DFT results

When a tetragonal RuIr3(110) slab in P4/mmm, no. 123 (thickness t = 3.8 Å) is calculated with DFT (LDA), the WF is 5.31 eV.